Simulation summary

When CH3 adsorbed on Ir(111) precovered with 7.8 CH per nm² (1.03 nm² cell) is calculated with rev-vdW-DF2, the net QTAIM charge on the adsorbate is -0.15 e, the work function change upon adsorption, ΔΦ is 0.02 eV and the highest unscaled harmonic adsorbate frequency ω_max is 3029 cm-1.
When Co/Si-terminated CoSi(100) with adsorbed CH₃CH₂CH₂ is calculated with rev-vdW-DF2, the net QTAIM charge on the adsorbate is -0.58 e, the ΔΦ upon adsorption (1 adsorbate per 1.17 nm²) is -0.53 eV and the highest unscaled harmonic adsorbate frequency ω_max is 3022 cm-1.
When SiFCH₃ adspecies on the Si termination of C54 TiSi₂(111) is calculated with rev-vdW-DF2, the net QTAIM charge on the adsorbate is -0.10 e, the ΔΦ upon adsorption (1 adsorbate per 1.36 nm²) is -0.05 eV and the highest unscaled harmonic adsorbate frequency ω_max is 3041 cm-1.
When MoO(NH₃)Cl₄* on the Mo/N-terminated β-Mo₂N(001) surface is calculated with rev-vdW-DF2, the net QTAIM charge on the adsorbate is -1.57 e, the ΔΦ upon adsorption (1 adsorbate per 1.08 nm²) is 0.48 eV and the highest unscaled harmonic adsorbate frequency ω_max is 3440 cm-1.
When Si2H6 adsorbed on Si-terminated TaSi2(10-12) precovered with 6.5 I per nm² (1.53 nm² cell) is calculated with rev-vdW-DF2 (remark: the surface itself rearranges; an adsorbed state may be short-lived; the search may have missed a lower arrangement of the layer), the net QTAIM charge on the adsorbate is -0.02 e, the work function change upon adsorption, ΔΦ is -0.04 eV and the highest unscaled harmonic adsorbate frequency ω_max is 2167 cm-1.
We ran rev-vdW-DF2 on RhCl(CO) adsorbed on the Rh(111) surface precovered with 3.0 × 10^14 Cl atoms/cm² (cell cross-section 1.01 nm^2) and found that its net QTAIM charge on the adsorbate is -0.41 e, its work function change upon adsorption, ΔΦ is 0.17 eV and its highest unscaled harmonic adsorbate frequency ω_max is 1813 cm-1.
We ran rev-vdW-DF2 on CH2C(CH)CH2 adsorbed on Si-terminated tetragonal MoSi2(112) and found that its net QTAIM charge on the adsorbate is -1.79 e, its ΔΦ upon adsorption (1 adsorbate per 1.24 nm²) is -0.29 eV and its highest unscaled harmonic adsorbate frequency ω_max is 3061 cm-1.
We ran r2SCAN+rVV10 on Sn(OtBu)4 adsorbed on α-cristobalite SiO2(101) with 4.9 single silanols per nm² (non-dissociative adsorption, θ = 0.61 nm⁻²) and found that its net atoms-in-molecules (Bader) charge on the adsorbate is 0.08 e and its vacuum level shift ΔE_vac due to adsorption is -0.89 eV.